{"formula": "P4/nmm PbBrF (001)/I-42m Cu2CdSiTe4 (001) junction", "xc": "r2SCAN+rVV10", "work of separation [J/m^2]": 0.422, "shortest nearest-neighbor distance across the interface [Å]": 2.62, "interface dipole potential [eV]": 0.244}
{"formula": "P63/mmc WSe2 (0001)/P-3m1 Ba5Ta4O15 (0001) junction", "xc": "r2SCAN+rVV10 with HSE06 band edges", "valence band lineup (film measured from the substrate) [eV]": 0.981, "conduction band lineup (film measured from the substrate) [eV]": -1.95}
{"formula": "R-3m CdCl2 (0001)/Fm-3m CeO2 (111) junction", "xc": "r2SCAN+rVV10", "work of separation [J/m^2]": 0.380, "shortest nearest-neighbor distance across the interface [Å]": 3.27, "interface dipole potential [eV]": -0.458}
{"formula": "I4/mmm Ca4As2O (101)/R-3m RbHoS2 (0001) junction", "xc": "r2SCAN+rVV10", "work of separation [J/m^2]": 0.797, "shortest nearest-neighbor distance across the interface [Å]": 2.67, "interface dipole potential [eV]": 2.75}
{"formula": "Ag (110) contact to 1L GaSe", "xc": "r2SCAN+rVV10 with HSE06 band edges", "remark": "this method failed a lab check: a barrier's change between two contacts, against spectra", "n-type Schottky barrier [eV]": 0.529, "p-type Schottky barrier [eV]": 2.46}
{"formula": "I-43d Sc4C3 (110)/F-43m AlAs (110) junction", "xc": "r2SCAN+rVV10 with HSE06 band edges", "valence band lineup (film measured from the substrate) [eV]": 1.66, "conduction band lineup (film measured from the substrate) [eV]": 0.654}
{"formula": "P31c Si3N4 (10-10)/R-3m KErS2 (10-14) junction", "xc": "r2SCAN+rVV10", "work of separation [J/m^2]": 1.13, "shortest nearest-neighbor distance across the interface [Å]": 2.11, "interface dipole potential [eV]": 0.855}
{"formula": "a-SiO1.22N0.52 in contact with 4H-SiC", "xc": "DFT (r2SCAN)", "remark": "a learned potential made the glass", "insulator density [g/cm3]": 2.41, "high-frequency dielectric constant of the insulator": 2.59}
{"formula": "Fd-3m Ag2MoO4 (110)/P42/mnm TiO2 (110) junction", "xc": "r2SCAN+rVV10", "work of separation [J/m^2]": 0.746, "shortest nearest-neighbor distance across the interface [Å]": 1.90, "interface dipole potential [eV]": -0.563}
{"formula": "F-43m InSb (110)/Pnma LaGaO3 (100) junction", "xc": "r2SCAN+rVV10 with HSE06 band edges", "valence band lineup (film measured from the substrate) [eV]": 3.41, "conduction band lineup (film measured from the substrate) [eV]": -2.01}
{"formula": "Ga0.8125Al0.1875As/Ge0.90625Si0.09375 on a (110) Ge substrate", "xc": "HSE06 + SOC", "remark": "this method failed a lab check: barrier for electrons", "conduction band lineup (second layer measured from the first layer) [eV]": -0.113}
{"formula": "TaV2C", "sg": "Cmcm", "xc": "DFT (r2SCAN)", "heat of formation [eV/atom]": -0.44}
{"formula": "Co (10-10) contact to 1L ZrSe2", "xc": "r2SCAN+rVV10 with HSE06 band edges", "remark": "this method failed a lab check: a barrier's change between two contacts, against spectra", "n-type Schottky barrier [eV]": 0.307, "p-type Schottky barrier [eV]": 0.736}
{"formula": "P63/mmc Mg (10-11)/Fm-3m CaO (100) stack", "xc": "r2SCAN+rVV10 with HSE06 band edges", "remark": "this method failed a lab check: a barrier's change between two metals on one substrate", "n-type Schottky barrier [eV]": 1.17, "p-type Schottky barrier [eV]": 4.14}
{"formula": "P21/c HfO2 (11-1)/P21/c TaON (11-1) junction", "xc": "r2SCAN+rVV10 with HSE06 band edges", "valence band lineup (film measured from the substrate) [eV]": -1.09, "conduction band lineup (film measured from the substrate) [eV]": 1.50}
{"formula": "Fm-3m Pd (100)/I4/mcm TlInSe2 (100) junction", "xc": "r2SCAN+rVV10", "remark": "this method failed a lab check: work of separation", "work of separation [J/m^2]": 1.92}
{"formula": "PtSr on amorphous HfO2", "xc": "DFT (r2SCAN)", "remark": "a learned potential made the glass", "vacuum work function of the electrode cleaved from the insulator [eV]": 2.49, "unrelaxed W_ad [J/m^2]": 2.34}
{"formula": "I41/amd HfSiO4 (100)/P42/mnm TiO2 (110) junction", "xc": "r2SCAN+rVV10", "work of separation [J/m^2]": 0.747, "shortest nearest-neighbor distance across the interface [Å]": 2.09, "interface dipole potential [eV]": -0.490}
{"formula": "BiLu0.5Al0.5O3/KNbO3 on a (001) K0.5Na0.5SbO3 substrate", "xc": "a dielectric-dependent hybrid + SOC", "remark": "this method failed a lab check: barrier for electrons", "conduction band lineup (second layer measured from the first layer) [eV]": -0.852}
{"formula": "Al0.4375In0.5625As/Ga0.5In0.5As on a (001) InP substrate", "xc": "HSE06 + SOC", "conduction band lineup (second layer measured from the first layer) [eV]": -0.408, "valence band lineup (first layer measured from the second layer) [eV]": -0.233, "calculated bandgap of the first layer [eV]": 1.29, "calculated bandgap of the second layer [eV]": 0.652}
{"formula": "Fm-3m SnTe (100)/P42/mnm MgF2 (100) junction", "xc": "r2SCAN+rVV10", "work of separation [J/m^2]": 0.304, "shortest nearest-neighbor distance across the interface [Å]": 2.72, "interface dipole potential [eV]": -0.300}
{"formula": "titanium trisulfide (TiS3)", "sg": "P21/m", "xc": "r2SCAN+rVV10", "density [g/cm3]": 3.22, "E_hull (compound itself excluded from the hull) [meV per atom]": -25, "cohesive energy E_c [eV/atom]": 4.70, "experiment": "density = 3.25 g/cm³ (x-ray)"}
{"formula": "Cd1 Se4 Zn3", "sg": "P-43m", "xc": "r2SCAN+rVV10", "work of adhesion to Ag(001) (r2SCAN+rVV10) [J/m^2]": 0.91, "interface energy with Ag(001) (r2SCAN+rVV10) [J/m^2]": 1.01, "r2SCAN+rVV10 wetting ratio with Ag(001)": 0.36}
{"formula": "Fm-3m YN (100)/P4/mmm K2PtCl4 (201) junction, fit 2", "xc": "r2SCAN+rVV10 with HSE06 band edges", "valence band lineup (film measured from the substrate) [eV]": 1.88, "conduction band lineup (film measured from the substrate) [eV]": -0.124}